PET-OMat-S (machine-learned potential) predicts that TlGa2Al3As6 (space group P3m1, trigonal) has a formation energy of -0.3 eV/atom.